Computed values

## monoclinic ordered PtS₀.₅Se₁.₅ in Cm, 2D sheet, 1-layer slab
rVV10 results
theoretical smallest direct gap: 1.313 eV